Simulation summary

Crystal, Symmetry, System, Method, Remark, Result
Fe2Ni5Pd2, C2/m, -, HSE, -, computed E_gap 0.00 eV
A-site-ordered perovskite Al4Mn3O12Y, -, "lead incorporated on the manganese sublattice, substitution level 1/6", mTASK, not the ground state, largest single-site spin moment (m_max) 4.036 μB
BiLi2Te4Y, P2/m, "neutral interstitial tellurium, 32-atom supercell, referenced to the pure elements", LDA, doubtful: it includes the strain energy of another functional's geometry, ΔEf 0.97 eV
Cl5Fr2MoO(100), I4mm, 14.5 Å slab, HSEsol, -, conduction band minimum below the vacuum level 4.19 eV
Ti2MnFePt2Ga2, P-4m2, -, r²SCAN, -, average DOS within approximately ±0.4 eV of the Fermi level 0.701 states/eV per atom; DOS spin polarization near EF -25.88 %; largest single-site spin moment (m_max) 3.750 μB
AsCu3S4, P-43m, "tungsten incorporated on the copper sublattice, substitution level 1/12", optPBE-vdW, -, average DOS within approximately ±0.4 eV of the Fermi level 0.332 states/eV per atom
FeLa, R-3m, -, r²SCAN, doubtful: it relaxed to a cell whose proportions differ from the given one's by over 8%, net spin moment 0.93 μ_B/atom
Al6Ga2Ru, P31m, "neutral nitrogen interstitial defect, 27-atom supercell", MVS, -, average DOS within approximately ±0.4 eV of the Fermi level 0.235 states/eV per atom
B8 magnesium telluride(11-20), -, 10.5 Å slab, TASK, -, E_vac − E_VBM 5.64 eV
Co2Ni, -, "thin (001)-oriented layer, approx. thickness: 10 Å, orientation: {100} (parent cubic basis)", HSEsol, doubtful, DOS spin polarization near EF -15.26 %
C2Se2Ti3Zr, P3m1, -, r²SCAN, -, formation enthalpy -1.28 eV atom⁻¹
Sc5Ru4Au, P4/mmm, "(110) surface, 4.5 Å film", r2SCAN-L, doubtful, average DOS within approximately ±0.2 eV of the Fermi level 0.691 states/eV per atom